DFT results

harmonic transition-state theory on r²SCAN+rVV10//rev-vdW-DF2 predicts that the reaction Ru(C2H5)Cp(CO)2* → Ru(C2H4)Cp(CO)2* + H* on Ru(0001) precovered with 5.0 C2H5 per nm² (in-plane cell area 1.59 nm²) (remark: the same calculation in rev-vdW-DF2 missed its lab check on clean surfaces' barriers; the layer rearranges into a higher form than its reference, and a lower one may exist; the search may have missed a lower arrangement of the layer; may be too fast, as any rise to the separated fragments isn't counted) has a log10 k_fwd (s⁻¹) at 200 °C of 3.0, a log10 k_fwd (s⁻¹) at 300 °C of 4.8, a log10 k_fwd (s⁻¹) at 400 °C of 6.1 and a log10 of the reactive sticking probability at 300 °C, assuming no blocking by the layer of -2.5.
harmonic transition-state theory on optB88-vdW//rev-vdW-DF2 predicts that the surface reaction SiHF_ads → SiH_ads + F_ads on single-crystal Ir(111) (remark: the same calculation in rev-vdW-DF2 missed its lab check on barriers) has a log10 k_fwd (s⁻¹) at 200 °C of 0.1, a log10 k_fwd (s⁻¹) at 300 °C of 2.3, a log10 k_fwd (s⁻¹) at 400 °C of 3.8 and a log10 kb (s⁻¹ per site, unit coverages) at 300 °C of 12.3.